Computed values

Calculations on the (101) surface plane of Na2CdZnBr4 (I-42m) with DFT-r2SCAN yield a surface energy of 0.0 J/m².

Calculations on LaGa3O6 (C2/c) with r2SCAN+rVV10 yield a magnetic moment of 0.0 Bohr magnetons per atom.

Calculations on HfTi2Co4Sn2Sb (Imm2) with DFT-PBEsol (remark: the magnetic order is undecided) yield a magnetic moment of 0.1 Bohr magnetons per atom.

With a fit to the RPA's screening (on r2SCAN's bands), we obtain for Ba4Sb2S (I-42d) a reciprocal screening length of 1.15 Å⁻¹.